First-principles data

compound, space group, theory, atomisation energy per atom calculated with AFQMC [eV atom⁻¹], fraction of the cohesive energy due to electron correlation [%]
K2P, R-3m, AFQMC on cohesion (with the RPA's size correction), 2.10, 58.6